Simulation summary

Q: What does DFT (r2SCAN) give for an In atom (bonded to 5 O; 3.02 Å from the defect) at an O vacancy (charge 0; the missing O was bonded to 2 In, 1 Ga and 1 Zn; nearest metals Zn at 1.5 Å, In at 1.9 Å, Ga at 2.1 Å, In at 3.0 Å and Ga at 3.6 Å) in a-InGaZnO₄ cooled at a rate of 3 × 10¹² K/s (remark: not checked against measurements; a learned potential made the glass; includes a lasting rearrangement of the glass; with the core hole its sign may differ)?
A: The initial-state In 1s binding-energy shift (relative to its element's mean in the defect-free film) is 0.20 eV and the initial-state In 1s binding-energy shift (relative to the same atom without the defect) is 0.20 eV.